crystal  symmetry  system  method  remark  result
HfSiO4  I41/amd  Ni on Hf's site, charge 0, spin 1, about C1 symmetry, nucleus: O with 1 Si at 1.62 Å, 1 Ni at 2.12 Å and 1 Hf at 2.17 Å, 2.12 Å from the atom with the most spin  PBEsol on HSE06 geometries  -  ¹⁷O hyperfine coupling (A_xx + A_yy + A_zz)/3 -25.1 MHz; anisotropic part b of the ¹⁷O hyperfine interaction (A∥ = a_iso + 2b) -4.29 MHz; e²qQ/h for ¹⁷O 3.46 MHz; net spin within the atom's Voronoi cell 0.046 electrons
hexagonal TaN  No. 187  beryllium diffusing by the vacancy mechanism, substitutional on the Ta site, paired with V_Ta  optB86b-vdW on r2SCAN geometries  not checked against measurements; a structure wasn't relaxed in its final electronic state; activation energies built on it missed their lab check  activation energy for migration in the [001] direction 2.96 eV; upper bound on the migration barrier for three-dimensional diffusion 3.44 eV; highest transition-state energy among the impurity hops, referenced to the ground-state impurity–vacancy complex 2.96 eV
adsorbate-free Mo(110)  -  surface Mo atom (bonded to 10 Mo, and to 2 C of the adsorbate; 0.1 Å above the adsorbate-free surface's top heavy atom; one of 4 alike) beside reacted Hf(MeCp)2Me(OMe) (rearranged), at a coverage of 0.65/nm²  PBEsol ΔSCF on r2SCAN+rVV10 geometries  its lab check passed, but had no case like this; other products may be lower  binding energy of the Mo 3d5/2 photoemission line (zero at the Fermi level, calibrated using one measured line) 227.69 eV; ΔE_B(Mo 3d5/2) relative to the substrate line -0.20 eV
hydroxylated monoclinic HfO2(-111), with 2.3 terminal OH and 2.3 bridging OH per nm²  -  band of the C-C stretch of CH bonded to two C and Hf (mixed with the bend of CH bonded to two C and Hf; the higher in wavenumber of 2 such; 4 modes per cell) at the reacting site after the step O-H* + HfCp2Cl2 → O-Hf(C5H5)2Cl* + HCl, 1.3 nm² cell  r2SCAN+rVV10  such values missed their lab check in r2SCAN+rVV10; the product may have lower forms  intensity-weighted mean harmonic frequency 1394 cm^-1; vibrational wavenumber in the harmonic approximation with hydrogen exchanged for deuterium 1361 cm^-1
gas-phase reaction Al(N(CH3)2)3 + Si2H6 → AlH(N(CH3)2)2 + CH3N(CH3)SiH2SiH3  -  -  PBE0-D3(BJ)//ωB97X-D3(BJ)  not checked against measurements  enthalpy of reaction at 298 K 34.3 kJ/mol
wurtzite ZnO  No. 186  sulfur replacing oxygen (S_O), charge +1, spin 1/2, about C1 symmetry, nucleus: O with 4 Zn at 1.94 to 2.00 Å, 3.27 Å from the atom with the most spin, mean of 2 alike  hybrid DFT (HSE06)  this charge is never the stable one; not fully relaxed; probably depends on the cell's size; sensitive to the k-mesh  ¹⁷O hyperfine coupling (A_xx + A_yy + A_zz)/3 -8.42 MHz; anisotropic part b of the ¹⁷O hyperfine interaction (A∥ = a_iso + 2b) -14.2 MHz; e²qQ/h for ¹⁷O -1.13 MHz; asymmetry parameter η 0.85; net spin within the atom's Voronoi cell 0.082 electrons; l = 0 projected spin population in the atom's PAW sphere 0.002 electrons
V_Ga(H)_3 defect near the interface of an Al2O3 overlayer on GaN(0001)  -  3.4 Å deep in GaN, interface 1, Ga-face (0001) GaN/Al2O3  DFT (r2SCAN)  one site in one model; one charge is only metastable; the same calculation in HSE06 missed its lab check  (+2/+1) charge transition level above the VBM of GaN -0.13 eV
adsorbate-free Cu(111)  -  C atom (in C2H6N; bonded to 3 H and N; one of 4 alike) of the adsorbed product of the step Ti(NMe2)3* → Ti(NMe2)2* + NMe2* (earlier: Ti(NMe2)4 dissociates at its bond to NMe2), at a coverage of 1.14/nm²  r2SCAN ΔSCF on r2SCAN+rVV10 geometries  not checked against measurements; the product may have lower forms  core-level C 1s binding-energy shift (relative to C bonded to 3 H and N in gaseous Ti(NMe2)4, a mean over 8 such atoms, after adding the adsorbate-free surface's work function) -0.80 eV; initial-state part of the C 1s shift (relative to C bonded to 3 H and N in gaseous Ti(NMe2)4, a mean over 8 such atoms, after adding the adsorbate-free surface's work function) 1.40 eV; final-state (screening) part of the C 1s shift (relative to C bonded to 3 H and N in gaseous Ti(NMe2)4, a mean over 8 such atoms, after adding the adsorbate-free surface's work function) -2.20 eV
Si vacancy near the interface of nitridated SiO2 with the polar faces of 4H-SiC  -  6.4 Å into the 4H-SiC from interface 2, the C face, (000-1), of 4H-SiC against nitrided SiO2, at a site bonded to 4 C  hybrid DFT (HSE06)  one site in one model; the defect moves or rebonds away from this site; this method missed its lab check  Fermi level above the amorphous SiO2 VBM at which charge states +1 and 0 have equal formation energy 4.38 eV; (+1/0) charge transition level below the CBM of amorphous SiO2 3.09 eV; ε(0/-1) − E_VBM, 4H-SiC 2.03 eV; E_C − E(0/-1) for 4H-SiC 1.10 eV; Fermi level above the amorphous SiO2 VBM at which charge states 0 and -1 have equal formation energy 4.38 eV; (0/-1) charge transition level below the CBM of amorphous SiO2 3.09 eV
amorphous Ga-Zn oxide (Ga:Zn = 1:2)  -  O atom (neighbours Zn at 1.87 Å (which has 3 O), Zn at 2.01 Å (4 O), Zn at 2.03 Å (3 O), Zn at 2.03 Å (5 O); 2.61 Å from the defect) at an O vacancy holding one H (charge +1; as H on metal; the missing O was bonded to 4 Zn; nearest metals Zn at 1.7 Å, Zn at 1.9 Å, Zn at 2.1 Å, Zn at 2.4 Å and Zn at 3.4 Å)  r2SCAN ΔSCF  not checked against measurements; a learned potential made the glass; without the cell's charged background, about 0.2 eV higher per unit of positive charge  O 1s core-level binding energy shift relative to the O average in the defect-free film 0.40 eV
GaP(110) (clean surface)  -  etch step *PH2 + *PH → *P + PH3(g) (PH3 forming from PH2 and a neighbouring PH; once the site has reacted with 3 HBr), lateral cell size: 1.25 nm²  rev-vdW-DF2//r2SCAN+rVV10  not checked against measurements; other bonds change too; the initial surface may have a lower form  reaction energy (to the separated products, at the best site found) 0.62 eV
single Hf adatom on the bare W termination of WC(0001)  -  -  RPBE  the same calculation in r2SCAN+rVV10 missed its lab check on metal adatoms  E_ads (vs. isolated atom, negative = bound) -4.881 eV
hydroxylated monoclinic ZrO2(001), with 7.5 bridging OH per nm²  -  surface O atom (bonded to 2 Zr, and to Al of the adsorbate; 0.2 Å below the adsorbate-free surface's top heavy atom) beside the adsorbed product of the step O-H* + AlMe2Cl → O-AlMeCl* + CH4, coverage 0.93 per nm²  r2SCAN+rVV10  the product may have lower forms  d_min(O–Zr) 2.04 Å; O-Zr bond length (max) 2.16 Å; O–Al bond length to the adsorbate 1.84 Å
(0001)-oriented beta-Si3N4 with surface concentrations of 6.0 NH2/nm2 and 6.0 NH/nm2  -  reaction N-H* + GeH4 → N-GeH3* + H2 (first ligand exchange), computational cell spanning 1.50 nm^2  r2SCAN+rVV10  this method missed its lab check on barriers  intrinsic activation energy (adsorbed state to transition state) 1.90 eV; E_TS relative to the separated reactants 1.66 eV; reverse activation barrier E_a,r with respect to the adsorbed products 1.72 eV; overall barrier for reaction and desorption, taken as the largest uphill energy difference from any earlier to any later state 1.90 eV
otherwise Cl-terminated Si(001)-(2×1)  -  reaction GeH3SiH3(g) → GeH3* + SiH3* (dissociative adsorption) at the two atoms of one dimer (bare Si and bare Si), computational cell spanning 2.36 nm^2  transition-state theory on r2SCAN+rVV10  this method missed its lab check on barriers; a lower path may exist  log10 of the barrier-crossing rate in s⁻¹ per vacant site from the gas phase at 400 °C and 1 Torr 0.4; log10 of the barrier-crossing rate in s⁻¹ per vacant site from the gas phase at 600 °C and 1 Torr 0.8; log10 of the barrier-crossing rate in s⁻¹ per vacant site from the gas phase at 800 °C and 1 Torr 1.1; log10 of the barrier-crossing rate in s⁻¹ per vacant site from the gas phase at 1000 °C and 1 Torr 1.3; base-10 logarithm of the forward reaction rate constant (s⁻¹) from the adsorbed complex at 400 °C 6.1; base-10 logarithm of the forward reaction rate constant (s⁻¹) from the adsorbed complex at 600 °C 7.6
adsorbate-free Al(111)  -  band of the umbrella of CH3 bonded to N (one mode per cell) at the reacting site before the step SiMe3* → SiMe2* + Me* (earlier: SiMe3(NMe2) dissociates at its bond to NMe2), slab model with a cell area of 1.1 nm²  r2SCAN+rVV10  such values missed their lab check in r2SCAN+rVV10  harmonic vibrational wavenumber ν̃ 1411 cm^-1; vibrational wavenumber in the harmonic approximation with hydrogen exchanged for deuterium 1026 cm^-1